Simulation summary

wurtzite gallium(III) nitride [P63mc, #186], F–Mn defect pair (FN–MnGa), charge +1, spin 5/2, about Cs symmetry, nucleus: Ga with 4 N at 1.91 to 1.97 Å, 3.2 Å from the atom with the most spin, mean of 2 alike by DD-PBE0 on HSE06 geometries (remark: the isotropic part lacks core polarization) -> ⁶⁹Ga isotropic hyperfine coupling 11.3 MHz, axial hyperfine coupling constant b of ⁶⁹Ga (with A∥ = a + 2b) 0.77 MHz